Simulation summary

CaN2Cl2 [C2/m] / rVV10 (remark: doubtful) / hole mass (harmonic mean over directions): 4.077 m_e
CsKH2Cl4 [I422] / DFT-PBEsol / electron effective mass: 0.43 electron masses
A15 Mo$_3$Ir, under 5 GPa / DFT-PBEsol (remark: without LO-TO splitting) / highest zone-center phonon: 298 cm⁻¹
orthorhombic HgZn$_3$SeTe$_3$ [Pmm2, orthorhombic] / DFT (LDA) / bulk modulus: 55 GPa
orthorhombic Ba$_2$Pd$_3$Ga [Pmm2, orthorhombic] / DFT (r2SCAN) / lowest optical phonon at the zone centre (negative if imaginary): 50.36 cm⁻¹
trigonal Cr$_2$Fe [P$\bar{3}$m1, trigonal], under 2.5 GPa / DFT (r2SCAN) (remark: doubtful) / lowest optical phonon at the zone centre (negative if imaginary): 189.1 cm⁻¹
tetragonal Sc$_4$La [I4/m, tetragonal] / DFT-PBEsol / lowest optical phonon at the zone centre (negative if imaginary): 81.68 cm⁻¹
orthorhombic Ga [Cmcm, orthorhombic] / DFT-PBEsol / lowest optical phonon at the zone centre (negative if imaginary): 50.27 cm⁻¹
ZnMoO4 [P2/c], -1.5% biaxial strain in the (100) plane / hybrid DFT (HSE06) / longest distance from Mo to its first shell of neighbours: 1.866 Å / strain normal to the (100) plane: 1.296 %
SrKTlO2 [C2/m] / MACE-MPA-0+D3(BJ) (machine-learned potential) / bulk modulus: 36 GPa
orthorhombic InAlB$_2$Sb$_2$P$_2$ [Pmm2, orthorhombic] / BLYP (remark: doubtful: it includes the strain energy of another functional's geometry) / formation energy: 0.1 eV per atom
tetragonal Sr$_4$PbSe$_5$ [I4/m, tetragonal] / DFT-PBEsol / static dielectric constant: 22